DFT results

## reaction Ru(CH3)Cl3* + H* → RuCl3* + CH4* on Al-terminated RuAl(100)
harmonic transition-state theory on RPBE//rev-vdW-DF2 results
remark: a bond is so stretched that an adsorbate may be little more than its pieces
log10 of the backward rate constant in s⁻¹ (300 °C, per site at unit coverages): 2.6

## the aqueous conversion of [Sb(C4H3O6)(OH)]⁻ (distorted trigonal pyramidal, singlet, ligand bound by 1 alcohol O and 1 carboxyl O, protonated at alcohol O) to [Sb(C4H2O6)(H2O)]⁻ (seesaw, singlet, ligand bound by 2 alcohol O and 1 carboxyl O), balanced by liquid water; ligand, in any protonation state: L-tartrate
LC-ωPBE-D3(BJ)/SMD//B3LYP-D4 with no outer waters results
remark: not checked against measurements
standard Gibbs energy change at 25 °C: 8.1 kJ/mol

## a-In–Ga–Zn–O with cation ratio In:Ga:Zn = 2:1:3, Ga atom (neighbours O at 1.82, 1.86, 1.91, 2.06 and 2.15 Å; nearest metal Zn at 2.66 Å), non-defective cell, melt-quench realization 2
LAK ΔSCF on r2SCAN geometries results
remark: not checked against measurements; a learned potential made the glass
core-level Ga 2p binding-energy shift (relative to its element's mean in the defect-free film): -0.11 eV

## clean copper (111) surface, reaction HfCp(NMe2)3 → C11H22HfN3* + H* (by C-H scission; HfCp(NMe2)3 = (cyclopentadienyl)tris(dimethylamido)hafnium) at a full inhibitor layer of 1-hexyne (bound by BuCCH → C6H9* + ½ H2; 6.1 per nm²), less one molecule per cell,, 10 Pa gas pressure, 1.48 nm² cell
transition-state theory on optB88-vdW//r2SCAN+rVV10 results
remark: not checked against measurements; a surface atom is drawn up, over an unknown barrier; from a constrained structure, not a true saddle; with estimated vibrations
Arrhenius activation energy of the reaction from the adsorbed state (250 °C): 3.07 eV
log10 of the rate constant of the reaction from the adsorbed state in s⁻¹ (250 °C): -16.9
log10 of the reaction probability per collision (250 °C): -28.0

## w-Ga0.75Sc0.25N:La with La at 2.08% of cation sites, no applied stress, one quasirandom Ga35Sc12LaN48 supercell, single-domain homogeneous reversal by way of the h-BN-type structure
HSE06 on r2SCAN+rVV10 geometries results
calculated band gap (at the transition state): 2.6 eV

## gas-phase dissociative ionization e⁻ + In(MeCp)Me2 → In(MeCp)Me + CH3⁺ + 2 e⁻
r2SCAN-D4//ωB97X-D3(BJ) results
remark: not checked against measurements
thermochemical threshold energy at 0 K: 12.37 eV

## free pair of neutral zinc and bismuth atoms, lowest-energy state found, zero impact parameter, as a function of c.m. collision energy
scalar-relativistic PBE0 results
remark: not checked against measurements; lacks spin-orbit coupling, which matters here
distance of closest approach (at 1 eV): 2.166 Å
distance of closest approach (at 3 eV): 1.955 Å
distance of closest approach (at 10 eV): 1.692 Å
distance of closest approach (at 30 eV): 1.436 Å
distance of closest approach (at 100 eV): 1.161 Å

## AlH2Cl adsorbed on Ru(0001)
rev-vdW-DF2 results
remark: this method missed its lab check
adsorption energy (negative if bound): -3.59 eV
formation energy (against Al(s), HCl(g) and H2(g)): -3.77 eV